Computed values

amorphous InGaZnO4 of low density (5.24 g/cm³), Zn atom (bonded to 4 O at 1.90 to 2.28 Å), defect-free, quenched sample 7 by r2SCAN (remark: such values missed their lab check; a learned potential made the glass) => electric quadrupole interaction constant C_Q(⁶⁷Zn) 29.4 MHz, quadrupole asymmetry parameter η 0.47
gas-phase formation of BCl$_2$CH$_2$CH$_3$ and Zn(C$_2$H$_5$)Cl from BCl$_3$ and Zn(C$_2$H$_5$)$_2$ via ligand exchange by ωB97X-D3(BJ) => distance between the newly bonded B and C atoms in the first product 1.56 angstrom, Mayer bond order (MBO) of the newly formed B–C bond in the first product 1.15, charge on B in the first product from Hirshfeld population analysis 0.18 e, r(Zn–Cl) for the bond formed in the second product 2.11 angstrom, Mayer bond index for the Zn-Cl bond formed in the second product 1.02, Hirshfeld charge on Zn in the second product 0.50 e
the reaction Al(N(CH3)2)2(EtCp)* → Al(N(CH3)2)2* + (EtCp)* on Al/Co-terminated CoAl(110) by optB88-vdW//rev-vdW-DF2 (remark: this method puts whole depositions too far uphill) => reaction energy E$_{rxn}$, non-interacting separate adsorbates -0.27 eV
transition state in the aqueous cleavage of the Al-N bond of Al(OH)2(H2O)-NHAl(OH)2(H2O) (a cluster model of AlN) by water (helped by NH3), 3 further explicit waters, etchant at 1 mol/L, hydrolysis; at this point: Al-N breaks and H transfer by ωB97M-V/SMD//B3LYP-D4 => Wiberg bond index (WBI) for the Al-N bond to the departing group 0.14, central Al atomic charge (IAO) 1.48 e, q$_{IAO}$(leaving N) -1.07 e